Relaxed structures from a DFT study of an O vacancy near the interface of nitrided SiO2 on Si(001)

They can include metastable forms and reference structures, such as a clean host or a free molecule. Learned potentials proposed many of the starting structures, and made any amorphous part.

A periodic cell (H5N9O78Si169, charge +2), relaxed in r2SCAN:
261
Lattice="12.1738 0 0 0 12.1738 0 0.1774 0.0424 29.7856" pbc="T T T"
O 0.742 5.772 0.135
O 4.866 9.851 0.172
O 7.214 2.59 0.307
Si 10.696 11.727 0.338
Si 1.618 0.292 0.37
Si 8.761 3.052 0.562
O 1.293 3.411 0.637
Si 4.034 5.387 0.552
Si 10.763 7.88 0.598
Si 6.362 10.369 0.616
Si 5.78 1.913 0.667
Si 8.48 7.006 0.733
Si 3.421 9.285 0.73
Si 0.07 6.341 1.561
Si 9.79 1.262 1.737
Si 1.413 2.212 1.745
Si 10.942 9.876 1.808
Si 4.85 3.664 1.899
Si 8.603 4.969 1.883
Si 3.754 7.292 1.876
Si 7.346 8.65 1.914
Si 6.102 0.038 2.007
Si 2.418 10.939 1.971
Si 11.643 1.84 3.099
Si 10.553 5.439 3.088
Si 1.836 6.755 3.123
Si 8.027 0.614 3.217
Si 6.733 4.321 3.194
Si 5.553 7.917 3.244
Si 9.167 9.284 3.249
Si 0.593 10.3 3.245
Si 3.077 2.969 3.25
Si 4.239 11.64 3.303
Si 9.853 7.323 4.445
Si 0.031 0.022 4.528
Si 7.375 2.472 4.528
Si 11.05 3.645 4.517
Si 2.425 4.881 4.484
Si 6.142 6.101 4.598
Si 1.248 8.503 4.587
Si 4.892 9.755 4.571
Si 3.695 1.244 4.688
Si 8.574 11.024 4.66
Si 5.572 1.853 5.942
Si 9.203 3.072 5.884
Si 0.656 4.271 5.907
Si 4.265 5.482 5.878
Si 8.021 6.714 5.864
Si 11.598 7.91 5.918
Si 3.081 9.129 5.93
Si 6.719 10.372 5.936
Si 1.832 0.614 5.951
Si 10.425 11.606 5.957
Si 7.367 8.524 7.249
Si 6.133 0.015 7.3
Si 9.796 1.26 7.279
Si 1.252 2.461 7.286
Si 4.913 3.681 7.266
Si 8.595 4.898 7.255
Si 12.214 6.091 7.276
Si 3.685 7.292 7.276
Si 11.012 9.743 7.282
Si 2.465 10.952 7.288
Si 7.974 0.618 8.627
Si 11.608 1.856 8.647
Si 3.091 3.056 8.631
Si 6.746 4.3 8.612
Si 10.399 5.501 8.641
Si 1.865 6.689 8.647
Si 5.532 7.905 8.613
Si 9.175 9.137 8.629
Si 4.297 11.574 8.639
Si 0.66 10.326 8.654
Si 3.678 1.227 9.986
Si 7.354 2.453 9.953
Si 11.015 3.686 9.994
Si 2.507 4.876 10.016
Si 6.143 6.107 10.008
Si 9.775 7.319 10.011
Si 1.251 8.498 10.026
Si 4.896 9.727 9.981
Si 8.567 10.958 9.984
Si 12.221 12.175 9.973
Si 5.518 1.858 11.3
Si 9.177 3.074 11.31
Si 6.726 10.342 11.324
Si 10.407 11.554 11.324
Si 1.863 0.586 11.351
Si 0.679 4.244 11.357
Si 4.327 5.525 11.395
Si 7.959 6.7 11.388
Si 11.591 7.905 11.391
Si 3.076 9.113 11.379
Si 9.818 1.241 12.615
Si 6.062 12.179 12.624
Si 1.298 2.408 12.712
Si 4.992 3.681 12.698
Si 8.576 4.85 12.733
Si 12.227 6.05 12.714
Si 7.333 8.541 12.726
Si 10.983 9.755 12.738
Si 2.408 10.922 12.735
Si 3.704 7.343 12.806
Si 7.923 0.691 13.849
Si 11.63 1.753 14.042
Si 3.174 3.05 14.004
Si 4.245 11.553 14.028
Si 6.777 4.282 14.149
Si 10.445 5.335 14.072
Si 1.829 6.688 14.108
Si 9.156 9.142 14.076
Si 5.549 7.993 14.178
Si 0.594 10.323 14.176
Si 8.391 11.091 15.247
Si 9.856 7.2 15.308
Si 3.708 1.22 15.361
Si 7.371 2.365 15.398
Si 2.522 4.829 15.367
Si 11.052 3.51 15.479
Si 6.183 6.127 15.52
Si 1.157 8.466 15.542
Si 4.895 9.87 15.555
Si 12.125 12.147 15.551
Si 5.68 1.304 16.641
Si 9.973 12.062 16.647
Si 1.812 0.906 16.711
Si 9.355 2.385 16.676
Si 0.874 3.853 16.71
Si 4.184 5.821 16.706
Si 8.037 7 16.693
Si 3.125 8.836 16.749
Si 6.481 11.236 16.718
O 7.799 8.701 16.847
Si 11.405 7.989 16.866
H 10.837 9.367 16.886
O 3.7 7.347 17.116
O 1.367 2.384 17.287
H 5.512 1.835 18.022
O 0.743 4.858 17.992
O 2.3 12.149 17.996
O 9.148 3.218 18.111
Si 8.238 9.562 18.134
O 4.287 5.119 18.193
N 9.614 10.858 18.262
N 2.861 9.463 18.437
O 0.308 10.52 18.362
N 7.09 10.84 18.394
Si 1.836 10.852 18.81
Si 8.476 6.779 19.016
Si 11.102 10.463 19.214
O 8.191 1.195 19.328
Si 11.25 7.434 19.251
O 8.457 8.435 19.28
Si 8.259 11.771 19.251
Si 8.457 2.809 19.513
Si 0.884 5.211 19.556
Si 3.886 5.515 19.7
O 7.149 6.142 19.68
N 9.993 6.21 19.684
O 0.513 6.798 19.722
Si 3.565 8.691 19.729
O 7.014 3.51 19.763
O 3.899 7.176 19.874
O 2.404 5.012 20.083
N 11.055 8.973 20.102
O 11.091 11.77 20.182
O 11.934 4.373 20.353
O 1.881 11.042 20.416
Si 6.632 4.878 20.557
O 5.018 4.949 20.682
N 9.439 3.34 20.826
Si 10.41 4.83 20.753
O 8.587 11.27 20.754
O 3.917 9.596 20.979
Si 10.025 11.727 21.423
Si 2.828 10.658 21.681
Si 10.765 9.012 21.83
O 7.399 5.026 21.965
O 9.909 0.955 22.107
O 9.417 8.246 22.249
Si 9.324 2.437 22.345
O 10.51 5.393 22.281
O 10.569 10.547 22.346
O 3.469 11.995 22.267
O 12.036 8.455 22.653
O 2.108 9.758 22.773
O 7.839 2.237 22.994
O 5.834 0.52 23.072
O 10.363 3.066 23.384
Si 7.069 5.665 23.424
O 5.47 5.535 23.467
Si 4.3 0.347 23.565
O 0.431 4.46 23.616
Si 10.999 4.535 23.583
O 7.444 7.236 23.558
Si 8.744 8.194 23.746
Si 0.934 9.117 23.682
Si 6.98 1.243 23.978
O 2.908 5.256 23.993
O 3.847 1.794 24.153
O 8.399 9.685 24.294
O 7.928 0.096 24.547
O 7.814 4.789 24.555
Si 4.381 5.449 24.637
O 1.477 7.936 24.623
O 0.35 10.291 24.591
Si 1.589 4.656 24.722
H 9.687 7.559 24.657
O 4.116 11.392 24.705
O 10.384 5.083 24.962
O 10.288 11.471 25.083
O 6.181 1.977 25.217
Si 8.732 11.024 25.167
Si 4.624 2.48 25.444
O 1.893 3.308 25.546
O 4.669 4.101 25.486
O 4.519 6.814 25.486
Si 8.985 4.652 25.68
Si 11.65 10.946 25.773
O 1.104 5.668 25.859
O 5.351 9.41 25.859
Si 0.914 7.239 25.984
Si 4.339 10.662 26.126
O 11.517 7.485 26.209
O 9.066 3.146 26.255
Si 5.266 7.887 26.451
O 0.36 12.076 26.497
O 2.965 10.005 26.698
O 8.355 10.782 26.711
O 6.747 7.381 26.765
N 3.774 2.062 26.9
O 8.699 5.653 26.888
O 11.241 9.908 26.928
Si 2.289 2.951 27.083
O 9.215 8.203 27.229
O 4.839 11.765 27.214
O 1.708 7.774 27.263
Si 10.81 8.417 27.324
O 10.793 1.491 27.481
Si 8.137 7.031 27.492
Si 9.393 2.272 27.595
O 1.15 2.042 27.737
Si 2.874 8.753 27.741
Si 12.244 0.863 27.777
H 7.26 1.365 27.832
O 4.31 7.982 27.756
N 8.225 1.059 27.854
Si 4.206 0.852 28.044
O 2.338 4.266 28.047
Si 8.435 11.562 28.134
O 9.534 3.322 28.838
O 11.338 8.081 28.796
O 9.857 11.335 28.902
O 2.942 0.415 28.961
O 5.351 1.47 29.005
O 7.287 10.86 29.028
O 7.908 6.842 29.063
H 5.118 5.628 29.176
O 2.566 9.211 29.242
N 0.211 0.116 29.35
Si 2.091 4.709 29.609

A periodic cell (H5N9O78Si169, charge +2), relaxed in r2SCAN:
261
Lattice="12.1738 0 0 0 12.1738 0 0.1774 0.0424 29.7856" pbc="T T T"
O 0.752 5.754 0.133
O 4.876 9.844 0.179
Si 1.627 0.277 0.348
O 7.228 2.583 0.328
Si 10.715 11.723 0.314
Si 8.776 3.046 0.542
Si 4.036 5.379 0.536
O 1.303 3.391 0.63
Si 10.784 7.891 0.579
Si 6.376 10.365 0.589
Si 5.788 1.911 0.652
Si 8.5 7 0.709
Si 3.422 9.276 0.702
Si 0.085 6.341 1.548
Si 9.804 1.257 1.742
Si 1.42 2.205 1.748
Si 10.945 9.879 1.819
Si 4.861 3.671 1.908
Si 8.616 4.967 1.887
Si 3.76 7.283 1.878
Si 7.357 8.641 1.908
Si 6.109 0.033 2.01
Si 2.425 10.932 1.969
Si 11.651 1.839 3.101
Si 10.562 5.445 3.084
Si 1.839 6.759 3.12
Si 8.032 0.616 3.212
Si 6.745 4.322 3.193
Si 5.559 7.92 3.237
Si 9.167 9.289 3.247
Si 0.598 10.31 3.244
Si 3.089 2.969 3.25
Si 4.245 11.635 3.298
Si 0.034 0.03 4.548
Si 7.374 2.476 4.547
Si 11.056 3.653 4.527
Si 2.429 4.886 4.495
Si 9.856 7.323 4.458
Si 6.149 6.104 4.609
Si 1.252 8.504 4.594
Si 4.901 9.753 4.586
Si 3.696 1.246 4.697
Si 8.575 11.029 4.674
Si 9.21 3.08 5.892
Si 0.66 4.278 5.917
Si 4.269 5.489 5.886
Si 8.022 6.723 5.876
Si 11.598 7.922 5.926
Si 3.08 9.135 5.936
Si 1.834 0.621 5.964
Si 5.57 1.857 5.957
Si 6.721 10.384 5.952
Si 10.425 11.612 5.97
Si 6.132 0.024 7.327
Si 9.797 1.271 7.302
Si 1.253 2.47 7.309
Si 4.903 3.688 7.292
Si 8.595 4.905 7.276
Si 12.215 6.101 7.292
Si 3.684 7.3 7.293
Si 7.37 8.532 7.272
Si 11.011 9.751 7.305
Si 2.463 10.957 7.303
Si 6.745 4.311 8.629
Si 5.527 7.916 8.627
Si 7.977 0.632 8.65
Si 11.611 1.871 8.671
Si 3.079 3.075 8.663
Si 10.4 5.515 8.659
Si 1.859 6.708 8.664
Si 9.175 9.15 8.652
Si 0.657 10.338 8.673
Si 4.287 11.582 8.653
Si 12.22 0.014 9.998
Si 3.666 1.232 10.004
Si 7.356 2.468 9.979
Si 11.015 3.702 10.026
Si 2.483 4.903 10.049
Si 6.138 6.119 10.028
Si 9.778 7.333 10.035
Si 4.885 9.736 9.997
Si 8.567 10.972 10.014
Si 1.244 8.514 10.053
Si 5.515 1.855 11.304
Si 9.181 3.092 11.343
Si 6.711 10.35 11.334
Si 1.853 0.609 11.379
Si 0.656 4.297 11.416
Si 4.312 5.541 11.413
Si 7.959 6.715 11.406
Si 11.58 7.935 11.428
Si 3.067 9.131 11.403
Si 10.408 11.574 11.356
Si 6.06 12.184 12.64
Si 9.818 1.256 12.653
Si 1.284 2.441 12.733
Si 4.967 3.672 12.685
Si 7.324 8.557 12.736
Si 8.571 4.871 12.758
Si 12.171 6.103 12.796
Si 3.692 7.356 12.826
Si 10.983 9.783 12.783
Si 2.402 10.943 12.762
Si 7.929 0.653 13.873
Si 3.177 3.041 14.029
Si 4.25 11.561 14.043
Si 11.629 1.827 14.077
Si 6.759 4.234 14.121
Si 9.12 9.201 14.106
Si 10.356 5.451 14.19
Si 1.81 6.739 14.162
Si 5.553 7.97 14.189
Si 0.596 10.36 14.219
Si 8.493 11.13 15.336
Si 3.741 1.219 15.405
Si 7.386 2.347 15.378
Si 2.504 4.833 15.354
Si 9.683 7.341 15.429
Si 11.016 3.584 15.527
Si 6.156 6.04 15.478
Si 4.957 9.877 15.53
Si 12.165 0.054 15.56
Si 1.16 8.521 15.619
Si 5.742 1.262 16.654
Si 9.342 2.402 16.702
Si 0.88 3.876 16.74
Si 4.16 5.805 16.717
Si 6.586 11.188 16.748
Si 10.086 12.165 16.721
Si 1.85 0.912 16.772
Si 7.801 7.042 16.82
Si 3.198 8.887 16.801
Si 11.332 8.092 16.888
H 10.802 9.482 16.912
O 3.718 7.35 16.998
O 6.865 8.395 17.2
O 1.377 2.408 17.297
H 5.562 1.839 18.012
O 0.782 4.92 17.979
O 2.318 12.151 18.035
O 8.966 3.197 18.122
O 4.231 5.145 18.205
N 9.928 11.292 18.242
N 3.132 9.517 18.43
O 0.447 10.434 18.414
N 7.1 10.752 18.419
Si 6.684 9.076 18.71
Si 1.998 10.767 18.836
Si 8.311 6.706 19.094
Si 8.438 11.601 19.125
Si 11.125 7.494 19.239
Si 11.202 10.574 19.207
O 8.21 1.045 19.287
Si 8.372 2.65 19.537
Si 0.857 5.315 19.548
O 7.138 5.677 19.481
Si 4.367 8.847 19.533
O 7.798 8.219 19.585
Si 3.891 5.653 19.721
N 9.888 6.246 19.692
O 0.388 6.865 19.692
O 4.073 7.264 19.847
O 6.888 3.175 19.974
N 10.911 9.034 20.047
O 2.372 5.199 20.095
O 11.89 4.421 20.279
O 2.022 10.969 20.433
O 11.331 11.714 20.372
Si 6.54 4.649 20.568
O 8.754 11.115 20.64
Si 10.352 4.818 20.699
O 4.944 4.878 20.681
N 9.408 3.296 20.79
O 4.221 9.691 20.93
Si 10.088 11.671 21.423
Si 3.027 10.553 21.633
Si 10.772 9.029 21.798
O 7.352 4.997 21.93
O 9.812 0.895 22.083
O 10.477 5.342 22.249
Si 9.328 2.406 22.314
O 9.5 8.169 22.286
O 3.522 11.943 22.291
O 10.512 10.508 22.434
O 12.127 8.52 22.528
O 2.308 9.648 22.758
O 7.869 2.265 23.049
O 5.885 0.514 23.09
O 10.416 3.002 23.333
Si 7.065 5.653 23.38
Si 4.341 0.33 23.55
Si 11.008 4.489 23.526
O 5.469 5.528 23.47
O 7.449 7.221 23.52
O 0.443 4.455 23.586
Si 1.031 9.115 23.583
Si 8.762 8.16 23.737
Si 7.019 1.241 23.994
O 2.92 5.236 23.992
O 3.884 1.786 24.139
O 8.411 9.653 24.293
O 7.814 4.794 24.535
O 0.449 10.299 24.517
O 7.965 0.094 24.581
Si 4.389 5.432 24.635
O 1.437 7.909 24.58
Si 1.592 4.639 24.696
H 9.64 7.519 24.71
O 4.179 11.417 24.742
O 10.401 5.03 24.919
Si 8.771 10.997 25.136
O 10.331 11.435 25.062
O 6.21 1.96 25.248
Si 4.651 2.465 25.426
O 1.885 3.286 25.53
O 4.676 4.087 25.496
O 4.529 6.792 25.502
Si 8.996 4.644 25.635
Si 11.716 10.909 25.695
O 1.127 5.646 25.851
Si 0.912 7.216 25.943
O 5.377 9.394 25.884
Si 4.376 10.657 26.133
O 9.064 3.142 26.245
O 11.514 7.409 26.233
Si 5.28 7.867 26.453
O 0.384 12.051 26.472
O 2.992 10.01 26.704
O 8.4 10.758 26.696
O 6.761 7.366 26.789
N 3.784 2.042 26.885
O 8.739 5.65 26.857
O 11.312 9.866 26.86
Si 2.299 2.928 27.052
O 1.71 7.777 27.221
O 9.241 8.201 27.272
Si 10.841 8.403 27.304
O 4.872 11.74 27.257
O 10.811 1.483 27.478
Si 8.167 7.013 27.473
Si 9.408 2.263 27.565
Si 12.261 0.841 27.735
H 7.282 1.33 27.69
O 1.171 2.016 27.735
Si 2.88 8.739 27.712
N 8.243 1.048 27.842
O 4.314 7.966 27.761
Si 4.22 0.845 28.029
O 2.347 4.239 28.038
Si 8.458 11.548 28.101
O 9.548 3.304 28.828
O 11.376 8.126 28.798
O 9.874 11.33 28.893
O 2.965 0.407 28.97
O 5.348 1.484 29.007
O 7.313 10.851 29.018
O 7.939 6.795 29.053
H 5.139 5.627 29.178
O 2.569 9.189 29.227
N 0.227 0.103 29.337
Si 2.095 4.686 29.586

A periodic cell (H5N9O78Si169, charge +1, net moment 1 μB), relaxed in r2SCAN:
261
Lattice="12.1738 0 0 0 12.1738 0 0.1774 0.0424 29.7856" pbc="T T T"
O 0.753 5.784 0.135
O 4.871 9.87 0.17
O 7.215 2.605 0.295
Si 10.698 11.749 0.338
Si 1.62 0.306 0.368
Si 4.045 5.41 0.547
Si 8.76 3.074 0.55
O 1.31 3.423 0.624
Si 10.777 7.894 0.599
Si 6.364 10.392 0.619
Si 5.782 1.926 0.655
Si 8.491 7.017 0.723
Si 3.429 9.3 0.731
Si 0.083 6.356 1.562
Si 9.797 1.29 1.73
Si 1.423 2.231 1.741
Si 10.949 9.897 1.802
Si 4.86 3.684 1.889
Si 8.614 4.987 1.881
Si 3.766 7.311 1.877
Si 7.356 8.668 1.899
Si 6.107 0.063 2.007
Si 2.425 10.958 1.966
Si 11.65 1.871 3.093
Si 10.563 5.461 3.086
Si 1.846 6.781 3.122
Si 8.034 0.645 3.212
Si 3.086 2.999 3.244
Si 6.741 4.347 3.188
Si 5.566 7.945 3.24
Si 9.173 9.308 3.239
Si 0.598 10.327 3.241
Si 4.243 11.671 3.298
Si 9.863 7.352 4.438
Si 0.042 0.054 4.522
Si 7.387 2.502 4.524
Si 11.061 3.674 4.518
Si 2.437 4.911 4.481
Si 6.155 6.13 4.592
Si 1.258 8.534 4.582
Si 4.905 9.79 4.561
Si 8.586 11.054 4.65
Si 3.707 1.278 4.683
Si 1.842 0.653 5.944
Si 5.585 1.891 5.939
Si 9.213 3.107 5.883
Si 0.667 4.308 5.906
Si 4.277 5.519 5.873
Si 8.033 6.748 5.86
Si 11.605 7.946 5.912
Si 3.094 9.17 5.918
Si 6.73 10.408 5.928
Si 10.435 11.641 5.95
Si 7.382 8.564 7.242
Si 6.149 0.052 7.293
Si 9.809 1.295 7.276
Si 1.267 2.5 7.284
Si 4.929 3.722 7.263
Si 8.607 4.936 7.253
Si 0.049 6.131 7.271
Si 3.703 7.34 7.261
Si 11.025 9.783 7.277
Si 2.481 10.994 7.278
Si 7.987 0.658 8.624
Si 11.622 1.898 8.643
Si 3.109 3.099 8.624
Si 6.759 4.348 8.615
Si 10.408 5.542 8.64
Si 1.879 6.751 8.625
Si 5.547 7.949 8.606
Si 9.186 9.183 8.626
Si 0.674 10.379 8.644
Si 4.313 11.614 8.631
Si 7.367 2.496 9.947
Si 0.062 0.049 9.973
Si 3.696 1.267 9.978
Si 11.028 3.728 9.992
Si 2.53 4.944 9.98
Si 6.163 6.163 10.013
Si 9.786 7.366 10.006
Si 1.269 8.557 10.013
Si 4.919 9.771 9.976
Si 8.582 11.004 9.987
Si 1.881 0.64 11.346
Si 5.536 1.89 11.295
Si 9.184 3.115 11.309
Si 0.713 4.323 11.314
Si 6.743 10.387 11.329
Si 10.42 11.612 11.327
Si 4.335 5.578 11.382
Si 7.976 6.766 11.402
Si 11.604 7.976 11.372
Si 3.097 9.165 11.368
Si 6.085 0.045 12.636
Si 9.817 1.29 12.628
Si 1.337 2.504 12.663
Si 4.996 3.723 12.668
Si 8.59 4.9 12.725
Si 0.08 6.125 12.673
Si 10.984 9.81 12.739
Si 2.434 10.971 12.73
Si 3.724 7.398 12.801
Si 7.366 8.612 12.761
Si 7.942 0.693 13.893
Si 11.666 1.892 13.97
Si 3.205 3.077 14
Si 10.474 5.437 14.027
Si 4.268 11.59 14.037
Si 6.768 4.315 14.112
Si 1.841 6.747 14.093
Si 9.179 9.243 14.137
Si 0.609 10.375 14.147
Si 5.566 8.041 14.184
Si 2.543 4.873 15.335
Si 9.875 7.269 15.297
Si 12.189 0.11 15.404
Si 3.754 1.251 15.388
Si 7.364 2.418 15.372
Si 11.073 3.642 15.436
Si 8.484 11.181 15.396
Si 6.194 6.147 15.49
Si 1.151 8.513 15.543
Si 4.925 9.915 15.573
Si 10.122 0.288 16.477
Si 9.356 2.553 16.6
Si 1.818 0.923 16.675
Si 5.731 1.311 16.668
Si 0.902 3.884 16.669
Si 4.199 5.852 16.68
Si 8.058 6.973 16.666
Si 3.13 8.866 16.743
Si 6.524 11.217 16.817
Si 11.409 8.003 16.893
O 7.748 8.627 16.939
H 10.826 9.371 16.922
O 3.719 7.377 17.104
O 1.375 2.408 17.245
H 5.533 1.897 18.022
O 0.78 4.869 17.965
O 2.177 12.102 17.957
O 9.064 3.226 18.114
O 4.288 5.123 18.155
Si 8.102 9.383 18.326
N 2.809 9.444 18.439
O 0.206 10.429 18.439
N 6.975 10.729 18.497
N 9.428 10.481 18.58
Si 1.735 10.816 18.807
Si 8.465 6.574 18.963
O 8.305 1.036 19.215
Si 11.241 7.337 19.287
Si 10.984 10.312 19.292
Si 8.251 11.595 19.323
O 8.208 8.157 19.402
Si 8.461 2.639 19.501
Si 0.903 5.142 19.543
O 7.199 5.728 19.482
N 10.005 6.07 19.633
Si 3.901 5.474 19.674
Si 3.533 8.654 19.712
O 0.51 6.712 19.761
O 6.977 3.189 19.917
O 3.901 7.141 19.871
O 2.426 4.951 20.067
N 11.041 8.818 20.196
O 10.997 11.635 20.249
O 11.964 4.251 20.301
O 1.851 11.047 20.407
Si 6.627 4.651 20.535
O 5.019 4.845 20.637
Si 10.43 4.698 20.694
N 9.463 3.21 20.805
O 8.445 11.332 20.928
O 3.863 9.552 20.976
Si 9.951 11.64 21.502
Si 2.791 10.638 21.66
O 7.378 4.982 21.928
Si 10.738 8.897 21.901
O 9.978 0.872 22.214
O 10.534 5.305 22.21
Si 9.352 2.349 22.348
O 9.411 8.106 22.343
O 3.449 11.964 22.262
O 10.483 10.428 22.403
O 12.012 8.387 22.757
O 2.062 9.752 22.762
O 7.854 2.171 22.987
O 5.814 0.487 23.067
O 10.353 3.029 23.397
O 5.433 5.464 23.425
Si 7.03 5.622 23.379
Si 10.994 4.498 23.546
O 7.353 7.202 23.548
Si 4.278 0.322 23.553
O 0.427 4.428 23.61
Si 0.93 9.107 23.712
Si 8.673 8.123 23.799
Si 6.971 1.2 23.964
O 2.889 5.263 24.008
O 3.833 1.775 24.142
O 8.364 9.629 24.331
O 7.789 4.771 24.527
O 7.893 0.042 24.556
Si 4.375 5.426 24.623
O 0.355 10.291 24.617
Si 1.57 4.649 24.722
O 1.526 7.957 24.667
O 4.085 11.382 24.707
H 9.534 7.467 24.772
O 10.368 5.09 24.905
O 10.264 11.434 25.094
O 6.174 1.954 25.198
Si 8.709 10.981 25.177
Si 4.619 2.459 25.427
O 1.889 3.308 25.55
O 4.658 4.08 25.479
O 4.561 6.79 25.468
Si 8.976 4.659 25.637
O 5.339 9.403 25.847
Si 11.64 10.948 25.782
O 1.064 5.662 25.851
Si 0.922 7.237 25.994
Si 4.323 10.65 26.122
O 9.067 3.162 26.238
O 11.527 7.516 26.203
Si 5.277 7.88 26.437
O 0.34 12.1 26.49
O 2.957 9.985 26.705
O 8.343 10.769 26.729
O 8.703 5.669 26.845
O 6.764 7.408 26.771
N 3.774 2.053 26.891
O 11.255 9.927 26.964
Si 2.298 2.954 27.081
O 4.83 11.752 27.211
O 1.719 7.734 27.29
O 9.233 8.211 27.261
Si 10.827 8.43 27.337
O 10.798 1.525 27.488
Si 8.153 7.033 27.484
Si 9.391 2.295 27.58
O 1.159 2.052 27.745
O 4.317 7.964 27.742
Si 2.88 8.731 27.745
Si 12.242 0.882 27.775
N 8.229 1.075 27.829
H 7.263 1.374 27.775
Si 4.207 0.848 28.038
O 2.355 4.275 28.04
Si 8.434 11.58 28.132
O 9.521 3.349 28.823
O 11.368 8.079 28.801
O 9.856 11.364 28.902
O 2.944 0.419 28.959
O 5.352 1.471 28.996
O 7.285 10.898 29.037
O 7.928 6.815 29.054
H 5.129 5.654 29.172
O 2.579 9.201 29.244
N 0.213 0.132 29.348
Si 2.104 4.725 29.601
